{"formula": "corundum (aluminum(III) oxide)", "case": "complex of silicon substituting for aluminum and hydrogen at an interstitial site, charge +1, spin 1/2, about C1 symmetry, nucleus: Al with 6 O at 1.87 to 2.00 Å and 1 H at 1.91 Å, 1.91 Å from the atom with the most spin", "xc": "HSE06", "remark": "this charge is never the stable one; the isotropic part lacks core polarization", "²⁷Al isotropic hyperfine coupling constant [MHz]": -26.6, "b(²⁷Al) = (A∥ − A_iso)/2 [MHz]": 3.53}
{"formula": "aluminium nitride (AlN)", "case": "boron substituting for aluminum, charge +1, spin 1/2, about Cs symmetry, nucleus: Al with 4 N at 1.88 to 1.90 Å, 4.62 Å from the atom with the most spin, mean of 2 alike", "xc": "HSE06", "remark": "the isotropic part lacks core polarization", "²⁷Al isotropic hyperfine coupling constant [MHz]": 3.49, "b(²⁷Al) = (A∥ − A_iso)/2 [MHz]": 1.10}
{"formula": "monoclinic HfO2", "sg": "P21/c", "case": "Al on Hf's site next to interstitial H, charge +1, spin 1/2, about C1 symmetry, nucleus: Al with 6 O at 1.87 to 2.18 Å, part of the defect, 2.93 Å from the atom with the most spin", "xc": "HSE06", "remark": "a lower, rearranged state exists; the isotropic part lacks core polarization", "²⁷Al isotropic hyperfine coupling constant [MHz]": -1.84, "b(²⁷Al) = (A∥ − A_iso)/2 [MHz]": 0.52}
{"formula": "beta-trisilicon tetranitride", "case": "complex of aluminum substituting for silicon and a missing nitrogen atom, charge +1, spin 1/2, on the N site with 3 Si at a mean 1.73 Å, about Cs symmetry, nucleus: Al with 3 N at 1.77 Å, part of the defect, 3.46 Å from the atom with the most spin", "xc": "PBEsol on HSE06 geometries", "remark": "this charge is never the stable one; the isotropic part lacks core polarization", "²⁷Al isotropic hyperfine coupling constant [MHz]": 19.4, "b(²⁷Al) = (A∥ − A_iso)/2 [MHz]": 4.05}
{"formula": "disilicon dinitride oxide (Si2N2O)", "sg": "No. 36", "case": "aluminum substituting for silicon, charge 0, spin 1/2, about C1 symmetry, nucleus: Al with 1 O at 1.69 Å and 3 N at 1.80 to 1.93 Å, part of the defect, 1.93 Å from the atom with the most spin", "xc": "PBEsol on HSE06 geometries", "remark": "the isotropic part lacks core polarization", "²⁷Al isotropic hyperfine coupling constant [MHz]": -14.5, "b(²⁷Al) = (A∥ − A_iso)/2 [MHz]": 0.32}
{"formula": "anatase titanium(IV) oxide", "sg": "No. 141", "case": "aluminum substituting for titanium, charge +1, spin 1, about Cs symmetry, nucleus: Al with 6 O at 1.87 to 2.06 Å, part of the defect, 1.98 Å from the atom with the most spin", "xc": "HSE06", "remark": "a lower, rearranged state exists; the isotropic part lacks core polarization", "²⁷Al isotropic hyperfine coupling constant [MHz]": -15.5, "b(²⁷Al) = (A∥ − A_iso)/2 [MHz]": -0.54}
{"formula": "hexagonal La2O3", "sg": "P-3m1", "case": "Al on La's site, charge -1, spin 1/2, about Cs symmetry, nucleus: Al with 4 O at 1.79 to 1.81 Å, part of the defect, 3.92 Å from the atom with the most spin", "xc": "r2SCAN on HSE06 geometries", "remark": "the cell is far too small for this state; the isotropic part lacks core polarization", "²⁷Al isotropic hyperfine coupling constant [MHz]": 14.7, "b(²⁷Al) = (A∥ − A_iso)/2 [MHz]": 0.41}
{"formula": "α-quartz SiO2", "sg": "P3221", "case": "Al on Si's site next to interstitial F, charge -1, spin 1/2, about C1 symmetry, nucleus: Al with 4 O at 1.70 to 1.83 Å, part of the defect, 1.83 Å from the atom with the most spin", "xc": "DD-PBE0 on HSE06 geometries", "remark": "the isotropic part lacks core polarization", "²⁷Al isotropic hyperfine coupling constant [MHz]": -10.8, "b(²⁷Al) = (A∥ − A_iso)/2 [MHz]": 1.73}